First-principles data

Co at the Pd site of monolayer PdS₂ in the pentagonal phase (free-standing) / rev-vdW-DF2 / preferred charge state when the Fermi level lies at the middle of the band gap: 0.00 e
monoclinic ScAl₇N₈ (space group Cm), Clᵢ, an ordered alloy, with the pure elements as reservoirs / rev-vdW-DF2 with HSE06 band edges (remark: a lower state may be missing; not converged with the cell's size; not checked against measurements) / favoured charge state with the Fermi energy at the middle of the band gap: 1 e
macedonite (PbTiO₃), P(O), on the 2c site with 2 Ti neighbours at a mean 1.97 Å, with the pure elements as reservoirs / rev-vdW-DF2 with HSE06 band edges (remark: an unsure finite-size correction; not checked against measurements) / favoured charge state with the Fermi energy at the middle of the band gap: 5 e
double O substitution at adjacent upper and lower Te sites of an isolated 2H-MoTe₂ monolayer / dielectric-dependent range-separated hybrid r2SCAN / preferred charge state when the Fermi level lies at the middle of the band gap: 0.00 e / largest stable q (signed): 0.00 e / most negative thermodynamically stable charge: -1 e